compound; space group; functional; remark; result
SrNbAsO6; No. 149; DFT (r2SCAN); signs depend on the cell's orientation; "bare electronic contribution to r22 -0.82 pm/V; bare electronic contribution to r41 0.00 pm/V"
Rb2Sr2(CO3)3; No. 199; DFT (r2SCAN); signs depend on the cell's orientation; bare electronic contribution to r41 0.13 pm/V
MoN2; No. 187; DFT (r2SCAN); signs depend on the cell's orientation; bare electronic contribution to r22 0.60 pm/V
TeS; No. 1; r2SCAN and r2SCAN+rVV10; signs depend on the cell's orientation; "bare electronic contribution to r11 -8.99 pm/V; bare electronic contribution to r22 2.82 pm/V; bare electronic contribution to r21 6.07 pm/V; bare electronic contribution to r62 5.14 pm/V; bare electronic contribution to r53 -1.64 pm/V; bare electronic contribution to r61 0.80 pm/V"
sulvanite-type Cu3TaTe4; -; r2SCAN and r2SCAN+rVV10; signs depend on the cell's orientation; bare electronic contribution to r41 1.39 pm/V
CdC2H3PO3·H2O; Pmn21; r2SCAN and r2SCAN+rVV10; signs depend on the cell's orientation; "bare electronic contribution to r33 0.48 pm/V; bare electronic contribution to r23 -0.16 pm/V; bare electronic contribution to r13 -0.13 pm/V; bare electronic contribution to r51 -0.11 pm/V; bare electronic contribution to r42 -0.15 pm/V"
RuSbAs; Pmn21; DFT (r2SCAN); signs depend on the cell's orientation; "bare electronic contribution to r13 -1.49 pm/V; bare electronic contribution to r33 -1.44 pm/V; bare electronic contribution to r51 -1.07 pm/V; bare electronic contribution to r23 -0.37 pm/V; bare electronic contribution to r42 -0.31 pm/V"
ZnInAlS4; I-4; DFT (r2SCAN); signs depend on the cell's orientation; "bare electronic contribution to r41 -1.88 pm/V; bare electronic contribution to r63 -1.86 pm/V; bare electronic contribution to r51 -0.50 pm/V; bare electronic contribution to r13 -0.50 pm/V"
Mg2Cd3TeS4; No. 119; r2SCAN and r2SCAN+rVV10; signs depend on the cell's orientation; "bare electronic contribution to r13 1.41 pm/V; bare electronic contribution to r51 1.47 pm/V"
BaSrMgSb2; Cmc21; r2SCAN and r2SCAN+rVV10; signs depend on the cell's orientation; "bare electronic contribution to r33 0.64 pm/V; bare electronic contribution to r23 -0.38 pm/V; bare electronic contribution to r42 -0.38 pm/V; bare electronic contribution to r13 0.38 pm/V; bare electronic contribution to r51 0.40 pm/V"
MgInAlTe4; No. 82; r2SCAN and r2SCAN+rVV10; signs depend on the cell's orientation; "bare electronic contribution to r63 -3.96 pm/V; bare electronic contribution to r41 -3.91 pm/V; bare electronic contribution to r13 1.37 pm/V; bare electronic contribution to r51 1.35 pm/V"
Pr3WO6(BO3); No. 173; DFT (r2SCAN); signs depend on the cell's orientation; "bare electronic contribution to r33 0.33 pm/V; bare electronic contribution to r13 -0.08 pm/V; bare electronic contribution to r41 0.00 pm/V; bare electronic contribution to r51 -0.08 pm/V"
MgInAlF6; P312; DFT (r2SCAN); signs depend on the cell's orientation; "bare electronic contribution to r22 -0.29 pm/V; bare electronic contribution to r41 0.00 pm/V"
CaAgRhF6; No. 102; DFT (r2SCAN); signs depend on the cell's orientation; "bare electronic contribution to r13 5.66 pm/V; bare electronic contribution to r51 5.64 pm/V; bare electronic contribution to r33 -0.85 pm/V"
sodalite-type Mg4P6N12S; -; DFT (r2SCAN); signs depend on the cell's orientation; bare electronic contribution to r41 -0.76 pm/V
CdIn2Se4; No. 121; r2SCAN and r2SCAN+rVV10; signs depend on the cell's orientation; "bare electronic contribution to r41 3.55 pm/V; bare electronic contribution to r63 3.44 pm/V"